r2SCAN+rVV10 gives a surface Si atom (bonded to 3 Si, and to C of the adsorbate; 1.7 Å below the adsorbate-free surface's top heavy atom) beside reacted CO (turned into CH2NO (with NH2 from the slab, on Si)) on Si(100)-(2×1), with one NH2 and one H on each dimer, and every NH2 on the same side of the row (coverage 0.85 per nm²) (remark: other products may be lower) a shortest bond length Si-Si of 2.36 Å, a longest bond length Si-Si of 2.41 Å and a bond length Si-C (to the adsorbate) of 1.94 Å.